Calculated properties

Q: What does GGA-PBE give for a free-standing 2D crystal of titanium chloride (TiCl3)?
A: The lattice constant a is 6.090 Å and the height between the outermost atoms is 2.814 Å.